Relaxed structures from a DFT study of W substituting for Al at the Σ7 (321)[-111] symmetric tilt grain boundary in CsCl-type NiAl

They can include metastable forms and reference structures, such as a clean host or a free molecule. Learned potentials proposed many of the starting structures, and made any amorphous part.

A periodic cell (Al101Ni102W), relaxed in r2SCAN with the first 30 atoms held:
204
Lattice="8.267 -6.1864 0 6.6136 6.1864 0 0 0 26.4882" pbc="T T T"
Ni 4.889 -1.065 0.619
Ni 9.85 -1.065 0.619
Al 2.415 -1.02 0.623
Al 7.375 -1.02 0.623
Al 12.336 -1.02 0.623
Ni 6.543 5.121 0.619
Al 7.396 -4.945 1.087
Al 4.09 1.241 1.087
Al 9.05 1.241 1.087
Ni 1.607 1.285 1.193
Ni 6.567 1.285 1.193
Ni 11.527 1.285 1.193
Al 2.444 1.019 24.663
Al 7.404 1.019 24.663
Al 12.364 1.019 24.663
Ni 3.351 -1.249 24.97
Al 5.839 -1.201 24.968
Ni 8.311 -1.249 24.97
Al 10.8 -1.201 24.968
Ni 13.272 -1.249 24.97
Al 7.493 4.985 24.968
Ni 8.145 -5.233 25.117
Ni 4.839 0.953 25.117
Ni 9.799 0.953 25.117
Ni 6.596 -3.211 26.038
Al 9.125 -3.242 26.006
Al 5.818 2.944 26.006
Al 10.779 2.944 26.006
Ni 3.29 2.975 26.038
Ni 8.25 2.975 26.038
Ni 6.43 -2.781 2.065
Ni 11.392 -2.782 2.072
Al 3.994 -2.744 2.132
Al 8.957 -2.745 2.137
Al 5.647 3.441 2.137
Ni 8.084 3.404 2.064
Al 0.767 -0.503 2.795
Ni 3.262 -0.469 2.776
Al 5.726 -0.499 2.793
Ni 8.222 -0.468 2.769
Al 10.688 -0.504 2.796
Ni 13.183 -0.474 2.778
Ni 8.142 -4.516 3.525
Ni 4.836 1.675 3.532
Ni 9.796 1.674 3.521
Al 2.37 1.672 3.558
Al 7.327 1.674 3.552
Al 12.289 1.671 3.55
Ni 4.877 -2.291 4.348
Al 7.341 -2.287 4.31
Al 12.305 -2.288 4.326
Al 8.996 3.899 4.312
Ni 9.838 -2.294 4.362
Ni 6.536 3.89 4.357
Ni 1.574 -0.09 5.069
Al 4.05 -0.078 5.09
Ni 6.53 -0.077 5.068
Al 9.007 -0.08 5.075
Ni 11.492 -0.081 5.07
Al 13.969 -0.086 5.092
Ni 6.524 -4.062 5.848
Al 8.998 -4.079 5.844
Ni 8.177 2.132 5.849
Al 10.656 2.121 5.845
Ni 3.218 2.127 5.868
Al 5.693 2.121 5.863
Ni 3.242 -1.867 6.601
Ni 8.206 -1.866 6.593
Al 5.715 -1.846 6.613
Al 10.682 -1.844 6.638
Ni 4.891 4.331 6.63
Al 7.368 4.338 6.638
Al 2.369 0.345 7.344
Al 7.331 0.362 7.343
Al 12.285 0.359 7.344
Ni 8.14 -5.844 7.398
Ni 4.843 0.347 7.396
Ni 9.789 0.365 7.354
Al 7.354 -3.626 8.135
Ni 9.83 -3.615 8.144
Al 9.004 2.57 8.143
Ni 4.876 -3.569 8.169
Al 4.053 2.565 8.154
Ni 6.534 2.604 8.189
Ni 6.597 -1.431 8.87
Al 9.054 -1.399 8.909
Ni 8.256 4.764 8.928
Al 4.085 -1.395 8.96
Ni 11.567 -1.413 8.957
Al 5.746 4.805 8.987
Al 8.965 -5.444 9.635
Al 5.664 0.732 9.633
Ni 3.122 0.76 9.597
Ni 8.097 0.76 9.61
Al 10.614 0.789 9.569
Ni 13.036 0.8 9.591
Ni 8.231 -3.128 10.395
Al 10.723 -3.15 10.416
Ni 9.875 3.04 10.427
Ni 4.936 3.051 10.427
Al 5.73 -3.049 10.493
Al 7.404 3.115 10.485
Ni 9.975 -0.975 11.214
Al 7.398 -0.996 11.332
Al 2.51 -1.008 11.439
Al 12.415 -1.024 11.46
Al 7.361 -4.957 11.707
Al 4.081 1.22 11.723
Al 9.037 1.174 11.749
Ni 11.484 1.216 11.71
Ni 1.576 1.267 11.748
Ni 6.563 1.262 11.734
Ni 6.701 5.226 11.807
Ni 5.058 -0.932 11.975
Al 9.081 -2.769 12.64
Al 4.113 -2.956 12.769
Ni 11.517 -2.964 12.807
Ni 6.67 -2.929 12.81
Al 5.726 3.243 12.769
Ni 8.28 3.21 12.795
Ni 8.333 -5.18 13.82
Al 2.571 0.962 13.85
Ni 5.03 1.055 13.878
Al 7.482 1.053 13.885
Ni 9.964 1.128 13.9
Al 12.444 1.053 13.862
Al 10.765 -1.172 14.303
Al 7.455 4.92 14.325
Ni 3.335 -1.306 14.447
Ni 13.23 -1.282 14.405
Al 5.82 -1.237 14.377
Ni 8.297 -1.223 14.491
W 9.207 -3.408 15.208
Ni 3.442 2.791 15.291
Ni 8.42 2.805 15.347
Ni 6.753 -3.409 15.354
Al 5.898 2.757 15.39
Al 10.862 2.767 15.414
Ni 1.676 0.454 16
Ni 6.645 0.502 16.049
Ni 11.612 0.495 16.027
Al 14.1 0.497 16.026
Al 4.183 0.507 16.055
Al 9.141 0.528 16.068
Al 2.579 -1.658 16.826
Ni 5.063 -1.657 16.812
Al 7.532 -1.655 16.818
Ni 10.029 -1.67 16.77
Al 12.496 -1.665 16.794
Ni 6.724 4.515 16.787
Ni 8.372 -3.87 17.534
Al 2.565 2.292 17.546
Al 5.876 -3.893 17.587
Ni 5.03 2.306 17.618
Al 7.518 2.303 17.588
Ni 9.981 2.311 17.633
Al 0.903 0.09 18.336
Ni 3.391 0.094 18.337
Ni 8.335 0.102 18.337
Al 10.825 0.087 18.343
Ni 13.304 0.077 18.312
Al 5.863 0.096 18.356
Al 4.219 -2.102 19.126
Ni 6.694 -2.115 19.116
Al 9.179 -2.109 19.106
Ni 11.66 -2.126 19.11
Al 5.871 4.079 19.114
Ni 8.35 4.067 19.126
Ni 9.986 -4.314 19.845
Al 7.514 -4.329 19.861
Al 4.198 1.86 19.887
Ni 6.671 1.877 19.881
Al 9.156 1.856 19.9
Ni 11.627 1.873 19.861
Al 7.548 -0.351 20.603
Al 12.509 -0.35 20.59
Al 2.585 -0.345 20.603
Ni 10.042 -0.34 20.649
Ni 6.734 5.85 20.648
Ni 5.079 -0.331 20.66
Al 5.867 -2.556 21.397
Ni 8.347 -2.596 21.438
Al 10.827 -2.559 21.394
Ni 5.044 3.59 21.442
Al 7.521 3.635 21.405
Ni 10.001 3.591 21.447
Ni 6.614 -4.755 22.144
Al 9.135 -4.786 22.206
Ni 3.306 1.43 22.16
Al 5.824 1.398 22.228
Ni 8.263 1.429 22.167
Al 10.787 1.394 22.222
Ni 6.795 -0.778 22.848
Ni 11.759 -0.781 22.843
Ni 1.835 -0.775 22.851
Al 4.256 -0.724 22.884
Al 9.219 -0.729 22.879
Al 5.912 5.468 22.881
Al 7.48 -3.13 23.729
Ni 4.997 -3.029 23.659
Ni 9.954 -3.029 23.66
Al 4.171 3.06 23.733
Al 9.134 3.06 23.734
Ni 6.646 3.161 23.661

A periodic cell (Al101Ni102W), relaxed in r2SCAN with the first 30 atoms held:
204
Lattice="8.267 -6.1864 0 6.6136 6.1864 0 0 0 26.4882" pbc="T T T"
Ni 4.889 -1.065 0.619
Ni 9.85 -1.065 0.619
Al 2.415 -1.02 0.623
Al 7.375 -1.02 0.623
Al 12.336 -1.02 0.623
Ni 6.543 5.121 0.619
Al 7.396 -4.945 1.087
Al 4.09 1.241 1.087
Al 9.05 1.241 1.087
Ni 1.607 1.285 1.193
Ni 6.567 1.285 1.193
Ni 11.527 1.285 1.193
Al 2.444 1.019 24.663
Al 7.404 1.019 24.663
Al 12.364 1.019 24.663
Ni 3.351 -1.249 24.97
Al 5.839 -1.201 24.968
Ni 8.311 -1.249 24.97
Al 10.8 -1.201 24.968
Ni 13.272 -1.249 24.97
Al 7.493 4.985 24.968
Ni 8.145 -5.233 25.117
Ni 4.839 0.953 25.117
Ni 9.799 0.953 25.117
Ni 6.596 -3.211 26.038
Al 9.125 -3.242 26.006
Al 5.818 2.944 26.006
Al 10.779 2.944 26.006
Ni 3.29 2.975 26.038
Ni 8.25 2.975 26.038
Ni 6.435 -2.782 2.072
Ni 11.393 -2.783 2.063
Al 3.999 -2.746 2.138
Al 8.957 -2.746 2.136
Al 5.651 3.441 2.132
Ni 8.086 3.405 2.068
Al 0.77 -0.501 2.793
Ni 3.265 -0.47 2.77
Al 5.731 -0.506 2.796
Ni 8.226 -0.475 2.777
Al 10.69 -0.504 2.794
Ni 13.186 -0.471 2.774
Ni 8.148 -4.513 3.529
Al 2.373 1.671 3.549
Ni 4.842 1.671 3.52
Ni 9.799 1.67 3.525
Al 7.334 1.668 3.551
Al 12.295 1.67 3.555
Al 7.351 -2.291 4.322
Al 12.31 -2.291 4.31
Ni 6.536 3.892 4.349
Al 9.002 3.897 4.313
Ni 4.885 -2.299 4.365
Ni 9.85 -2.301 4.354
Ni 1.579 -0.08 5.065
Al 4.055 -0.085 5.076
Ni 6.541 -0.087 5.071
Al 9.018 -0.088 5.09
Ni 11.503 -0.092 5.066
Al 13.979 -0.081 5.087
Ni 3.227 2.126 5.845
Al 5.705 2.114 5.844
Al 10.661 2.103 5.847
Ni 6.536 -4.062 5.861
Al 9.011 -4.069 5.86
Ni 8.187 2.122 5.85
Ni 3.261 -1.871 6.6
Ni 8.208 -1.862 6.619
Al 10.684 -1.856 6.633
Al 5.734 -1.849 6.64
Ni 4.908 4.313 6.595
Al 7.382 4.337 6.614
Al 12.301 0.341 7.337
Al 2.381 0.358 7.339
Al 7.337 0.351 7.344
Ni 8.158 -5.842 7.393
Ni 9.804 0.335 7.397
Ni 4.839 0.355 7.356
Ni 4.885 -3.613 8.149
Al 7.373 -3.627 8.147
Al 4.057 2.56 8.136
Al 9.024 2.556 8.139
Ni 9.849 -3.586 8.193
Ni 6.547 2.607 8.165
Al 4.115 -1.402 8.93
Ni 11.582 -1.431 8.914
Al 5.756 4.786 8.949
Ni 8.273 4.753 8.873
Ni 6.624 -1.422 8.96
Al 9.066 -1.393 8.976
Al 8.983 -5.466 9.628
Al 10.635 0.731 9.626
Ni 3.147 0.755 9.599
Al 5.671 0.767 9.572
Ni 8.098 0.788 9.591
Ni 13.058 0.755 9.588
Al 5.781 -3.151 10.418
Ni 8.26 -3.158 10.421
Ni 4.934 3.036 10.404
Ni 9.911 3.052 10.404
Al 10.726 -3.063 10.486
Al 7.41 3.135 10.479
Ni 5.042 -1.003 11.302
Al 2.479 -1.013 11.354
Al 7.495 -1.019 11.449
Al 12.455 -1.017 11.428
Al 7.398 -4.982 11.721
Al 4.096 1.189 11.716
Ni 6.557 1.227 11.69
Al 9.05 1.223 11.71
Ni 1.623 1.252 11.721
Ni 11.526 1.254 11.728
Ni 10.046 -0.949 11.855
Ni 6.742 5.248 11.943
Al 4.138 -2.859 12.719
Al 5.785 3.237 12.742
Ni 6.605 -2.956 12.762
Ni 11.614 -2.972 12.8
Al 9.065 -2.948 12.764
Ni 8.332 3.244 12.807
Al 7.514 1.04 13.841
Ni 5.056 1.1 13.848
Ni 8.33 -5.131 13.868
Al 2.525 1.028 13.855
Al 12.462 1.038 13.858
Ni 9.991 1.094 13.852
Al 5.819 -1.23 14.3
Al 10.772 -1.221 14.315
Ni 8.295 -1.284 14.404
Ni 13.261 -1.27 14.408
Al 7.462 4.932 14.356
Ni 3.324 -1.289 14.507
Ni 6.778 -3.403 15.304
Ni 3.468 2.808 15.335
Ni 8.429 2.774 15.335
Al 9.208 -3.436 15.386
Al 5.917 2.77 15.392
Al 10.868 2.754 15.369
Ni 1.682 0.456 16.021
W 4.182 0.519 16.018
Ni 6.659 0.471 15.988
Al 9.146 0.505 16.03
Ni 11.604 0.488 16.009
Al 14.096 0.514 16.043
Al 2.563 -1.686 16.841
Ni 5.075 -1.66 16.765
Al 7.543 -1.666 16.794
Ni 10.026 -1.655 16.77
Al 12.496 -1.648 16.803
Ni 6.714 4.528 16.795
Al 5.87 -3.89 17.564
Ni 8.324 -3.872 17.618
Al 2.542 2.31 17.582
Ni 5.001 2.311 17.61
Al 7.523 2.294 17.578
Ni 9.992 2.29 17.612
Al 0.893 0.093 18.349
Ni 3.379 0.109 18.33
Al 5.868 0.095 18.336
Ni 8.35 0.083 18.32
Al 10.82 0.087 18.337
Ni 13.294 0.098 18.321
Al 4.215 -2.106 19.112
Ni 6.696 -2.116 19.11
Al 9.177 -2.105 19.11
Ni 11.651 -2.107 19.117
Al 5.867 4.08 19.117
Ni 8.339 4.064 19.129
Al 7.498 -4.327 19.887
Ni 9.964 -4.311 19.873
Al 4.193 1.862 19.898
Ni 6.667 1.869 19.867
Al 9.153 1.854 19.886
Ni 11.624 1.874 19.855
Al 2.585 -0.347 20.605
Al 7.548 -0.35 20.594
Ni 10.042 -0.34 20.648
Al 12.505 -0.345 20.597
Ni 5.091 -0.34 20.652
Ni 6.726 5.845 20.655
Al 5.865 -2.557 21.397
Ni 8.347 -2.595 21.439
Al 10.825 -2.557 21.399
Ni 5.04 3.599 21.45
Al 7.516 3.626 21.403
Ni 9.998 3.592 21.442
Ni 6.609 -4.758 22.161
Al 9.129 -4.79 22.222
Ni 3.3 1.43 22.171
Al 5.824 1.397 22.22
Ni 8.264 1.425 22.162
Al 10.784 1.398 22.216
Ni 1.835 -0.781 22.848
Ni 6.798 -0.782 22.845
Ni 11.754 -0.776 22.845
Al 4.259 -0.726 22.88
Al 9.218 -0.725 22.881
Al 5.91 5.464 22.885
Al 7.477 -3.126 23.732
Ni 4.992 -3.029 23.661
Ni 9.951 -3.026 23.66
Al 4.172 3.059 23.734
Al 9.132 3.057 23.732
Ni 6.648 3.159 23.663

A periodic cell (Al101Ni102W), relaxed in r2SCAN with the first 30 atoms held:
204
Lattice="8.267 -6.1864 0 6.6136 6.1864 0 0 0 26.4882" pbc="T T T"
Ni 4.889 -1.065 0.619
Ni 9.85 -1.065 0.619
Al 2.415 -1.02 0.623
Al 7.375 -1.02 0.623
Al 12.336 -1.02 0.623
Ni 6.543 5.121 0.619
Al 7.396 -4.945 1.087
Al 4.09 1.241 1.087
Al 9.05 1.241 1.087
Ni 1.607 1.285 1.193
Ni 6.567 1.285 1.193
Ni 11.527 1.285 1.193
Al 2.444 1.019 24.663
Al 7.404 1.019 24.663
Al 12.364 1.019 24.663
Ni 3.351 -1.249 24.97
Al 5.839 -1.201 24.968
Ni 8.311 -1.249 24.97
Al 10.8 -1.201 24.968
Ni 13.272 -1.249 24.97
Al 7.493 4.985 24.968
Ni 8.145 -5.233 25.117
Ni 4.839 0.953 25.117
Ni 9.799 0.953 25.117
Ni 6.596 -3.211 26.038
Al 9.125 -3.242 26.006
Al 5.818 2.944 26.006
Al 10.779 2.944 26.006
Ni 3.29 2.975 26.038
Ni 8.25 2.975 26.038
Ni 6.43 -2.784 2.065
Ni 11.39 -2.781 2.071
Al 3.993 -2.746 2.135
Al 8.954 -2.744 2.132
Al 5.648 3.443 2.137
Ni 8.084 3.405 2.068
Al 0.767 -0.504 2.794
Ni 3.262 -0.474 2.776
Al 5.726 -0.502 2.793
Ni 8.22 -0.467 2.773
Al 10.686 -0.5 2.797
Ni 13.183 -0.467 2.769
Ni 8.145 -4.515 3.519
Ni 4.834 1.674 3.525
Ni 9.795 1.677 3.532
Al 2.368 1.67 3.553
Al 7.329 1.674 3.554
Al 12.287 1.672 3.551
Al 7.342 -2.29 4.309
Al 12.302 -2.285 4.316
Al 8.998 3.898 4.322
Ni 4.882 -2.297 4.352
Ni 9.832 -2.293 4.353
Ni 6.531 3.893 4.36
Ni 1.569 -0.088 5.067
Al 4.05 -0.085 5.086
Ni 6.537 -0.088 5.061
Al 9.011 -0.081 5.085
Ni 11.49 -0.076 5.074
Al 13.966 -0.081 5.078
Ni 6.517 -4.058 5.847
Al 8.999 -4.077 5.845
Al 5.693 2.111 5.843
Ni 3.222 2.122 5.853
Ni 8.183 2.124 5.858
Al 10.655 2.123 5.862
Ni 3.244 -1.854 6.623
Ni 8.205 -1.879 6.593
Al 5.713 -1.849 6.627
Al 10.677 -1.849 6.617
Ni 4.904 4.326 6.608
Al 7.375 4.34 6.64
Al 7.333 0.344 7.335
Al 2.357 0.351 7.33
Al 12.286 0.368 7.345
Ni 8.124 -5.841 7.37
Ni 4.839 0.343 7.388
Ni 9.799 0.348 7.389
Al 7.35 -3.623 8.135
Al 4.057 2.578 8.143
Ni 6.525 2.574 8.142
Al 9.008 2.565 8.136
Ni 4.872 -3.564 8.206
Ni 9.84 -3.594 8.162
Ni 6.603 -1.425 8.891
Al 9.044 -1.411 8.944
Ni 11.562 -1.415 8.87
Al 4.084 -1.366 9
Al 5.751 4.783 8.959
Ni 8.265 4.766 8.963
Al 8.945 -5.426 9.584
Al 5.677 0.75 9.614
Al 10.619 0.712 9.632
Ni 3.097 0.844 9.573
Ni 8.105 0.76 9.583
Ni 13.042 0.78 9.605
Ni 8.203 -3.172 10.407
Al 7.415 3.037 10.428
Ni 9.881 2.985 10.388
Al 5.74 -3.04 10.509
Al 10.678 -3.043 10.475
Ni 4.937 3.059 10.464
Al 7.504 -1.036 11.415
Al 12.379 -1.001 11.363
Ni 6.671 5.16 11.394
Al 2.528 -1.078 11.46
Al 7.38 -5.014 11.741
Ni 1.572 1.188 11.704
Ni 6.565 1.228 11.748
Al 9.046 1.191 11.733
Ni 11.527 1.253 11.73
W 4.065 1.104 11.76
Ni 10.029 -0.942 11.976
Ni 5.165 -0.975 12.063
Al 4.085 -2.973 12.777
Ni 6.64 -3.004 12.832
Al 9.067 -2.967 12.759
Ni 11.603 -2.923 12.757
Ni 8.254 3.214 12.769
Al 5.767 3.297 12.756
Ni 8.309 -5.098 13.893
Ni 5.071 1.033 13.912
Al 7.52 1.017 13.887
Al 12.453 1.012 13.884
Al 2.512 1.056 13.889
Ni 9.995 1.057 13.886
Al 7.472 4.961 14.308
Ni 3.362 -1.252 14.394
Al 5.856 -1.273 14.419
Ni 8.326 -1.293 14.45
Al 10.796 -1.246 14.367
Ni 13.279 -1.271 14.503
Ni 3.509 2.786 15.314
Ni 8.46 2.805 15.295
Ni 6.784 -3.415 15.36
Al 9.225 -3.427 15.399
Al 5.946 2.764 15.387
Al 10.883 2.754 15.396
Ni 1.688 0.481 16.028
Ni 11.616 0.485 16.05
Al 4.185 0.505 16.065
Ni 6.657 0.485 16.054
Al 9.152 0.515 16.056
Al 14.11 0.506 16.067
Al 2.588 -1.66 16.792
Ni 5.074 -1.668 16.8
Al 7.549 -1.664 16.816
Ni 10.039 -1.662 16.789
Al 12.506 -1.669 16.822
Ni 6.74 4.523 16.79
Al 5.876 -3.892 17.591
Ni 8.346 -3.883 17.621
Al 2.576 2.297 17.569
Ni 5.044 2.303 17.608
Al 7.541 2.305 17.567
Ni 10 2.31 17.615
Al 0.907 0.089 18.346
Ni 3.382 0.087 18.328
Ni 8.335 0.098 18.32
Ni 13.3 0.088 18.335
Al 5.864 0.089 18.354
Al 10.822 0.091 18.354
Al 4.22 -2.107 19.12
Ni 6.701 -2.121 19.118
Al 9.182 -2.102 19.116
Ni 11.655 -2.12 19.112
Al 5.875 4.079 19.114
Ni 8.353 4.068 19.109
Al 7.506 -4.331 19.894
Ni 9.977 -4.312 19.858
Al 4.2 1.856 19.886
Ni 6.672 1.877 19.86
Al 9.159 1.856 19.888
Ni 11.63 1.872 19.875
Al 12.507 -0.352 20.603
Al 2.588 -0.349 20.599
Al 7.55 -0.347 20.599
Ni 5.083 -0.339 20.656
Ni 10.042 -0.337 20.656
Ni 6.735 5.847 20.651
Al 5.87 -2.556 21.402
Ni 8.35 -2.593 21.444
Al 10.829 -2.557 21.398
Ni 5.044 3.591 21.441
Al 7.523 3.63 21.397
Ni 10.003 3.591 21.443
Ni 6.612 -4.758 22.166
Al 9.134 -4.789 22.218
Ni 3.306 1.43 22.161
Al 5.828 1.398 22.217
Ni 8.268 1.43 22.163
Al 10.786 1.395 22.224
Ni 1.837 -0.779 22.846
Ni 6.797 -0.776 22.848
Ni 11.76 -0.781 22.85
Al 4.258 -0.724 22.882
Al 9.219 -0.726 22.883
Al 5.913 5.46 22.881
Al 7.481 -3.127 23.733
Ni 4.995 -3.028 23.661
Ni 9.956 -3.028 23.66
Al 4.174 3.059 23.732
Al 9.133 3.06 23.733
Ni 6.649 3.158 23.66

A slab (Al101Ni102W), relaxed in r2SCAN with the first 30 atoms held:
204
Lattice="8.267 -6.1864 0 6.6136 6.1864 0 0 0 38.38" pbc="T T F"
Al 2.469 1.008 17.353
Al 7.429 1.008 17.353
Al 12.389 1.008 17.353
Ni 3.372 -1.266 17.664
Ni 8.333 -1.266 17.664
Ni 13.293 -1.266 17.664
Al 5.861 -1.213 17.665
Al 10.822 -1.213 17.665
Al 7.515 4.973 17.665
Ni 8.164 -5.253 17.869
Ni 4.858 0.933 17.869
Ni 9.818 0.933 17.869
Al 9.157 -3.253 18.703
Ni 6.627 -3.219 18.742
Al 5.85 2.933 18.703
Al 10.81 2.933 18.703
Ni 3.32 2.967 18.742
Ni 8.281 2.967 18.742
Ni 4.914 -1.077 19.807
Ni 9.875 -1.077 19.807
Al 2.439 -1.022 19.806
Al 7.399 -1.022 19.806
Al 12.36 -1.022 19.806
Ni 6.568 5.109 19.807
Al 7.417 -4.951 20.29
Al 4.11 1.235 20.29
Al 9.071 1.235 20.29
Ni 1.628 1.28 20.394
Ni 6.588 1.28 20.394
Ni 11.548 1.28 20.394
Al 7.529 0.933 6.448
Al 2.467 0.932 6.467
Ni 4.99 0.876 6.496
Al 12.454 0.955 6.487
Ni 8.273 -5.297 6.642
Ni 9.949 0.902 6.641
Al 5.935 -1.277 7.105
Al 10.849 -1.236 7.107
Al 7.511 4.923 7.105
Ni 3.386 -1.245 7.253
Ni 8.384 -1.172 7.311
Ni 13.311 -1.162 7.311
Al 9.18 -3.419 7.821
Al 5.89 2.772 7.795
Ni 6.739 -3.424 7.948
Al 10.844 2.742 7.858
Ni 3.433 2.787 7.93
Ni 8.376 2.759 7.917
W 4.224 0.532 8.64
Ni 1.72 0.527 8.794
Al 9.177 0.545 8.797
Al 14.129 0.54 8.799
Ni 6.701 0.569 8.76
Ni 11.641 0.553 8.784
Ni 5.055 -1.706 9.436
Al 2.56 -1.706 9.479
Al 7.541 -1.672 9.491
Ni 10.023 -1.701 9.456
Al 12.493 -1.674 9.49
Ni 6.706 4.475 9.466
Al 5.899 -3.879 10.248
Al 2.585 2.31 10.23
Ni 5.082 2.299 10.213
Al 7.555 2.305 10.239
Ni 8.383 -3.87 10.268
Ni 10.047 2.296 10.284
Al 0.903 0.077 11.038
Ni 3.386 0.083 10.966
Al 5.87 0.083 11.018
Al 10.83 0.076 11.037
Ni 13.302 0.081 11.037
Ni 8.36 0.083 11.055
Al 4.232 -2.109 11.796
Ni 6.715 -2.122 11.784
Al 9.193 -2.116 11.8
Ni 11.663 -2.125 11.776
Al 5.881 4.063 11.795
Ni 8.36 4.053 11.779
Ni 9.997 -4.315 12.546
Al 4.22 1.85 12.538
Al 7.528 -4.328 12.558
Ni 6.693 1.863 12.554
Al 9.181 1.86 12.566
Ni 11.654 1.871 12.553
Al 2.599 -0.357 13.276
Al 7.553 -0.36 13.297
Al 12.512 -0.363 13.291
Ni 5.094 -0.34 13.334
Ni 10.037 -0.336 13.337
Ni 6.731 5.843 13.334
Al 5.886 -2.557 14.082
Ni 8.365 -2.603 14.131
Al 10.845 -2.562 14.077
Ni 5.059 3.581 14.125
Al 7.538 3.626 14.079
Ni 10.019 3.59 14.131
Ni 6.632 -4.763 14.833
Ni 3.326 1.424 14.827
Ni 8.289 1.424 14.843
Al 9.157 -4.798 14.896
Al 5.849 1.389 14.898
Al 10.81 1.391 14.902
Ni 1.854 -0.792 15.533
Ni 6.819 -0.792 15.546
Ni 11.771 -0.794 15.535
Al 4.278 -0.727 15.573
Al 9.239 -0.731 15.577
Al 5.929 5.456 15.575
Ni 5.025 -3.037 16.348
Ni 9.985 -3.037 16.344
Ni 6.68 3.149 16.346
Al 7.508 -3.152 16.43
Al 4.201 3.035 16.426
Al 9.161 3.039 16.429
Al 4.008 -2.751 21.327
Ni 6.446 -2.78 21.26
Al 8.968 -2.751 21.327
Ni 11.405 -2.78 21.259
Al 5.661 3.436 21.327
Ni 8.1 3.406 21.26
Al 0.785 -0.502 21.992
Ni 3.281 -0.479 21.967
Al 5.745 -0.502 21.992
Ni 8.241 -0.479 21.967
Al 10.705 -0.502 21.992
Ni 13.201 -0.479 21.967
Ni 8.153 -4.515 22.728
Ni 4.846 1.671 22.727
Ni 9.806 1.671 22.728
Al 2.381 1.669 22.752
Al 7.341 1.668 22.752
Al 12.302 1.669 22.752
Ni 4.89 -2.286 23.544
Al 7.353 -2.288 23.516
Ni 9.85 -2.286 23.543
Al 12.313 -2.288 23.515
Ni 6.543 3.9 23.543
Al 9.007 3.899 23.516
Ni 1.589 -0.087 24.286
Al 4.06 -0.08 24.293
Ni 6.549 -0.087 24.287
Al 9.02 -0.08 24.293
Ni 11.509 -0.087 24.286
Al 13.98 -0.08 24.293
Al 9 -4.068 25.035
Al 5.693 2.119 25.035
Al 10.653 2.118 25.035
Ni 6.522 -4.063 25.052
Ni 3.216 2.124 25.052
Ni 8.176 2.123 25.052
Ni 3.231 -1.849 25.814
Al 5.711 -1.846 25.832
Ni 8.191 -1.849 25.814
Al 10.671 -1.846 25.832
Ni 4.884 4.337 25.814
Al 7.365 4.34 25.832
Ni 8.176 -5.825 26.602
Al 2.396 0.36 26.588
Ni 4.869 0.362 26.602
Al 7.356 0.36 26.588
Ni 9.829 0.362 26.602
Al 12.316 0.36 26.588
Ni 4.845 -3.622 27.323
Al 7.336 -3.621 27.339
Ni 9.805 -3.622 27.324
Al 4.029 2.566 27.339
Ni 6.499 2.565 27.323
Al 8.989 2.566 27.339
Al 4.061 -1.401 28.136
Ni 6.553 -1.397 28.135
Al 9.021 -1.401 28.136
Ni 11.513 -1.397 28.135
Al 5.714 4.785 28.136
Ni 8.207 4.789 28.135
Al 9.004 -5.382 28.884
Ni 3.228 0.773 28.905
Al 5.697 0.805 28.884
Ni 8.188 0.773 28.905
Al 10.657 0.805 28.884
Ni 13.148 0.773 28.905
Al 5.677 -3.171 29.576
Ni 8.15 -3.156 29.598
Al 10.637 -3.171 29.576
Ni 4.843 3.03 29.598
Al 7.33 3.016 29.576
Ni 9.803 3.03 29.598
Ni 4.909 -0.939 30.438
Ni 9.869 -0.939 30.438
Ni 6.563 5.247 30.438
Al 2.399 -0.943 30.556
Al 7.359 -0.943 30.556
Al 12.319 -0.943 30.556
Ni 1.572 1.298 31.057
Ni 6.532 1.298 31.057
Ni 11.493 1.298 31.058
Al 7.365 -4.97 31.259
Al 4.058 1.216 31.259
Al 9.018 1.216 31.259
Ni 6.455 -2.831 31.721
Ni 11.415 -2.831 31.721
Ni 8.108 3.356 31.721
Al 4.021 -2.767 31.886
Al 8.981 -2.768 31.886
Al 5.674 3.419 31.886
